Simulation summary

PET-MAD-S 1.6 (machine-learned potential) gives trigonal Al1 Ga3 P3 Sb1 in P3m1 an enthalpy of formation of -0.44 eV per atom.
PBEsol predicts that hexagonal Ag1 Al2 Au1 O4 in P6̄m2 has a hole effective mass (harmonic mean over directions) of 0.434 m₀, an arithmetic mean of the Voigt and Reuss shear moduli of 69.31 GPa, an aggregate Young's modulus Y (VRH) of 184.5 GPa, an elastic stiffness c11 of 309.9 GPa and an elastic stiffness c12 of 93.14 GPa.
MN12-SX gives tetragonal Al4 As1 P3 in P4̄m2 a calculated E_gap of 2.15 eV.
r2SCAN gives monoclinic C3 Ge1 Si3 Sn3 in Cm (remark: doubtful: the cell and its end members may not have kept one structure) a Sn₃Si₄C₃–Sn₃Ge₄C₃ mixing energy (Cm endmembers as reference) of 32.55 meV atom⁻¹.
PET-OMAD-S (machine-learned potential) gives orthorhombic Ge2 Pb1 Sn1 in Pmc2₁ (-0.8% (001) biaxial strain) a lowest zone-center optical phonon frequency (negative if imaginary) of 19.09 cm⁻¹.
rVV10 predicts that monoclinic Cl1 N1 O1 in P2₁/c (pressurized to 6 GPa) has a lowest zone-center optical phonon frequency (negative if imaginary) of 65.58 cm⁻¹.
PET-OMat-S (machine-learned potential) predicts that orthorhombic Al4 Au1 Pd1 Y2 in Amm2 has an enthalpy of formation of -0.75 eV per atom.
r2SCAN gives stannite Cu₂CdSiTe₄ (+2% (110) biaxial strain) a V/N of 28.7 Å³ per atom.